DFT results

- Ge(110) surface with its remaining dangling bonds terminated by H, reaction PH2* + H* → PH* + H2(g) (elimination from an adsorbed fragment; the group's H leaves with the other site's H) at two bonded surface atoms (Ge-PH2 and Ge-H), 1.36 nm² supercell: r²SCAN+rVV10 (remark: not checked against measurements) activation energy 2.02 eV, ΔE‡_overall, largest rise from any state to a subsequent one, desorption step included 2.02 eV
- α-cristobalite SiO2(101) with 4.9 single Si-OH groups per nm², reaction O-SiH2Me* + O3 → O-SiH2(OOOMe)* (oxidant's insertion; following O-H* + SiH3Me → O-SiH2Me* + H2; the grafted Si is bonded to one O of the surface), 1.63 nm² supercell: RPBE//r²SCAN+rVV10 (remark: not checked against measurements; a lower path may exist; one determinant describes ozone poorly) activation energy from the adsorbed state 0.78 eV, transition state energy with respect to the isolated reactants 0.92 eV, activation energy for the back reaction 3.02 eV, max(Ej − Ei) over all states i and later states j of the reaction path 0.92 eV
- β-Si3N4(10-10) with 4.5 × 10¹⁴ NH2/cm² and 4.5 × 10¹⁴ NH/cm², etch step (*N)2SiF2 + HF(g) → (*N)SiF3 + *NH (HF breaking the Si-N back bond, with a neighbouring group of the surface as the proton's relay; once the site has reacted with 1 HF), cell area 1.32 nm²: rev-vdW-DF2//r²SCAN+rVV10 (remark: r2SCAN+rVV10 missed its lab check on barriers) activation energy from the adsorbed state 1.56 eV, barrier height relative to the separated reactants 0.67 eV, energy barrier for the reverse reaction 1.61 eV
- F-terminated Si(100)-(2×1) (one F per dimer atom), etch step (*O)(*Si)(*SiF)SiF + HF(g) → (*O)(*Si)SiF2 + *SiHF (HF breaking the Si-Si dimer bond; O inserted in one of its back bonds), cell area 1.18 nm²: HSE06-D3(BJ)//r²SCAN+rVV10 with a ωB97M-V cluster correction (remark: r2SCAN+rVV10 missed its lab check on barriers) activation energy from the adsorbed state 1.73 eV